Calculated properties

| Compound | Symmetry | System | Method | Remark | WF [eV] | observed |
|---|---|---|---|---|---|---|
| (100)-oriented LiFeP surface | P4/nmm | 9.1 Å film | rSCAN | doubtful | 4.36 | - |
| SrAg2 | - | (110) film, about 8 Å thick, with Al for the outermost Ag | DFT (PBE) | - | 3.25 | - |
| (001)-oriented rutile vanadium(IV) oxide surface | P42/mnm | 5.7 Å film | DFT (LDA) | - | 5.29 | VO2 (P21/c): work function = 4.81 eV |
| (100)-oriented Ag3Sn surface | Pmmn | 7.1 Å film | DFT (LDA) | - | 4.77 | - |
| Sc2V | P-6m2 | (11-20) surface, 4.7 Å film | DFT (PBEsol) | - | 3.62 | - |
| (110)-oriented AgCuAl2 surface | P4mm | 7.9 Å film | DFT (PBE) | - | 4.35 | - |
| (001)-oriented rock-salt indium mononitride surface | - | 9.4 Å film | DFT (LDA) | doubtful | 4.67 | - |
| (11-20)-oriented WC-type tantalum(III) nitride surface | - | 7.3 Å film | DFT (r2SCAN) | - | 4.56 | TaN (phase not stated): work function = 4.3 eV (film, approximate, gate metal) |
| cobalt monogermanide | - | (100)-oriented film, about 11 Å thick | DFT (r2SCAN) | - | 4.52 | - |
| Sn2GeTe3Se3 | - | atomically thin sheet | HSE06+D3(BJ) | doubtful: this k-mesh is coarse for a metal | 5.27 | - |
| (11-20)-oriented SrPtZnGa surface | R3m | 6.5 Å film | DFT (PBEsol) | - | 2.92 | - |
| (11-20)-oriented NbMoB4 surface | P6/mmm | 6.2 Å film | DFT (PBEsol) | - | 4.98 | - |
| Ru | - | (0001) film, about 8 Å thick, with Fe for the outermost Ru | vdW-DF-cx | - | 4.62 | - |
| (100)-oriented FeCoB2 surface | Pmn21 | 6.0 Å film | DFT (PBE) | - | 4.98 | - |
| (001)-oriented tetragonal tungsten silicide surface | I4/mmm | 11.7 Å film | AM05 | - | 4.39 | WSi2 (I4/mmm): work function = 4.7 eV (approximate mid-value of reported values) |
| (11-20)-oriented NaCrSe2 surface | R-3m | 7.3 Å film | DFT (LDA) | - | 4.26 | - |
| (110)-oriented Fe2CoNi surface | Pmmm | 3.9 Å film | DFT (LDA) | - | 5.27 | - |
| (100)-oriented Ru2NiSi6 surface | Immm | 5.8 Å film | DFT (PBEsol) | - | 4.84 | - |
| (110)-oriented Hf4TiN5 surface | I4/mmm | 4.5 Å film | DFT (r2SCAN) | - | 2.73 | - |
| (100)-oriented PtNiGe2 surface | Pmn21 | 5.5 Å film | DFT (PBE) | - | 4.54 | - |
| (001)-oriented FeB-type titanium monosilicide surface | Pnma | 9.9 Å film | DFT (r2SCAN) | - | 4.12 | - |
| SnCu | - | (10-10)-oriented film, about 7 Å thick, with Au for the outermost Sn | DFT (PBEsol) | - | 4.90 | - |
| MnP-type PdGe | Pnma | (001) surface, 12.4 Å film | r2SCAN+D3(BJ)-ATM | - | 4.57 | - |
| (10-11)-oriented SrAl2Si2 surface | P-3m1 | 9.8 Å film | DFT (PBE) | - | 4.17 | - |
| (100)-oriented TiTa2Nb2N5 surface | C2/m | 6.9 Å film | DFT (PBE) | - | 3.27 | - |
| (010)-oriented NbW2MoSi8 surface | Cmmm | 4.0 Å film | DFT (r2SCAN) | - | 4.51 | - |
| (11-20)-oriented WC-type tantalum(IV) carbide surface | - | 6.0 Å film | DFT (PBEsol) | - | 4.01 | TaC (Fm-3m): work function = 3.8 eV |
| NaAlSi | P4/nmm | (100) surface, 12.3 Å film | DFT (PBEsol) | - | 3.39 | - |
| (001)-oriented NbV2Si6 surface | C222 | 12.8 Å film | DFT (PBEsol) | - | 4.33 | - |
| Ta3NbS8 | P-3m1 | atomically thin sheet, 3 layers | optB88-vdW | - | 5.47 | - |
| (10-11)-oriented GST-124 surface | R-3m | 7.3 Å film | WC | - | 4.83 | - |
| (10-10)-oriented dhcp palladium surface | P63/mmc | 9.5 Å film | RPBE | - | 4.99 | Pd (fcc, Fm-3m): work function = 5.12 eV |